Calculated properties

ZrNi2Si2 in I4/mmm, no. 139 was studied in PBEsol+DMFT, where its largest lasting moment of a d shell in the paramagnet equals 0.059 μB, its largest instantaneous moment of a d shell equals 0.966 μB and its mass enhancement of the quasiparticles equals 1.143.

HfZrTiN3 in P-3m1, no. 164 was studied in PBEsol+DMFT, where its largest lasting moment of a d shell in the paramagnet equals 0.127 μB, its largest instantaneous moment of a d shell equals 1.430 μB and its mass enhancement of the quasiparticles equals 1.105.

MnPtF6 in R-3, no. 148 (uniaxial ε_[11-20] = +3%, ε⊥ = 0) was studied in PBEsol+DMFT, where its largest lasting moment of a d shell in the paramagnet equals 4.880 μB and its largest instantaneous moment of a d shell equals 4.893 μB.

Within PBEsol+DMFT, CrSn4 in Im-3m, no. 229 (using the CrAl4 cell parameters) is found to have a largest lasting moment of a d shell in the paramagnet of 1.015 μB, a largest instantaneous moment of a d shell of 2.045 μB and a mass enhancement of the quasiparticles of 2.101.

CsCl-type CoGa was studied in PBEsol+DMFT, where its largest lasting moment of a d shell in the paramagnet equals 0.214 μB, its largest instantaneous moment of a d shell equals 1.371 μB and its mass enhancement of the quasiparticles equals 1.484.

Within PBEsol+DMFT, 3R-molybdenum(IV) selenide (uniaxial strain ε = +0.5% along [1-100]) is found to have a largest lasting moment of a d shell in the paramagnet of 0.000 μB and a largest instantaneous moment of a d shell of 1.750 μB.

Within PBEsol+DMFT, MoVP in P-62m, no. 189 (using the NbVP cell parameters) is found to have a largest lasting moment of a d shell in the paramagnet of 0.205 μB, a largest instantaneous moment of a d shell of 1.854 μB and a mass enhancement of the quasiparticles of 1.203.

Within PBEsol+DMFT, TaNbPt2S6Se2 in Cm, no. 8 ((001) plane strained biaxially by -4.5%) is found to have a largest lasting moment of a d shell in the paramagnet of 0.152 μB, a largest instantaneous moment of a d shell of 1.678 μB and a mass enhancement of the quasiparticles of 1.041.

Within PBEsol+DMFT, CaNbNO2 in I4cm is found to have a largest lasting moment of a d shell in the paramagnet of 0.000 μB and a largest instantaneous moment of a d shell of 1.455 μB.

Within PBEsol+DMFT, HfAuCoZn in F-43m, no. 216 (remark: not the ground state) is found to have a largest lasting moment of a d shell in the paramagnet of 1.014 μB, a largest instantaneous moment of a d shell of 1.593 μB and a mass enhancement of the quasiparticles of 3.023.

TaNb4 in P-1, no. 2 was studied in PBEsol+DMFT, where its largest lasting moment of a d shell in the paramagnet equals 0.142 μB, its largest instantaneous moment of a d shell equals 1.740 μB and its mass enhancement of the quasiparticles equals 1.090.

Within PBEsol+DMFT, stannite-type CuMn2InSe4 in I-42m, no. 121 ((001) plane strained biaxially by -2.25%) is found to have a largest lasting moment of a d shell in the paramagnet of 4.802 μB and a largest instantaneous moment of a d shell of 4.823 μB.